polar orthorhombic (Pca21) HfO2 with uncompensated vacancies on 3.12% of the O sites (clamped to the polar phase's (111) plane at +2% biaxial strain, in its own lowest orientation, Hf32O62 cell) was studied in r2SCAN+rVV10, where its volume per cation site equals 33.74 Å^3 and its mean of the two in-plane normal stresses (positive in tension) equals 6.8 GPa.